Computed values

We ran GGA-PBEsol on Cd2SSe (space group #166) and found that its unit-cell parameter a is 3.902 Å, its c-axis length is 19.16 Å, its density is 6.625 g/cc, its mean distance to the closest neighbouring atom is 2.744 Å and its shortest nearest-neighbor distance is 2.726 Å.

When a Hg substitutional on In (site 3 of 4) in In4Se3S (space group #156) (1 of 16 replaced) is calculated with PBE+D3(BJ), the unit-cell parameter a is 4.016 Å, the c-axis length is 16.20 Å, the average nearest-neighbor distance at the 4-coordinate dopant site is 2.663 Å and the lattice volume change on a per-atom basis is -0.819 %.

When a Sb substitutional on Ge (site 1 of 2) in Ge3Si3N8 (space group #5) (1 of 6 replaced) is calculated with r²SCAN, the unit-cell parameter a is 9.401 Å, the unit-cell edge length b is 6.714 Å, the c-axis length is 6.598 Å, the average nearest-neighbor distance at the 4-coordinate dopant site is 2.084 Å and the lattice volume change on a per-atom basis is 3.594 %.

We ran GGA-PBEsol on a Sn substitutional on Al in Fe3Al (space group #225) (1 of 8 replaced) and found that its unit-cell parameter a is 5.692 Å, its average nearest-neighbor distance at the 8-coordinate dopant site is 2.534 Å and its lattice volume change on a per-atom basis is 1.718 %.

When AuCuO (space group #67) is calculated with GGA-PBE, the unit-cell parameter a is 6.263 Å, the unit-cell edge length b is 6.845 Å and the c-axis length is 4.386 Å.

We ran GGA-PBE on Li5Bi (space group #155) and found that its unit-cell parameter a is 5.238 Å and its c-axis length is 14.93 Å.

We ran r²SCAN on a B substitutional on C (next to 3 Ti and 3 Zr) in TiZrCN (space group #160) (1 of 8 replaced) and found that its unit-cell parameter a is 3.185 Å, its c-axis length is 31.02 Å, its average nearest-neighbor distance at the 6-coordinate dopant site is 2.276 Å and its lattice volume change on a per-atom basis is 0.735 %.

When Ga substituting for Si (site 3 of 3) in SiO2 (space group C2) (1 in 8) is calculated with GGA-PBE, the unit-cell parameter a is 7.637 Å, the unit-cell edge length b is 12.32 Å, the c-axis length is 5.056 Å, the average nearest-neighbor distance at the 4-coordinate dopant site is 1.843 Å and the lattice volume change on a per-atom basis is 2.614 %.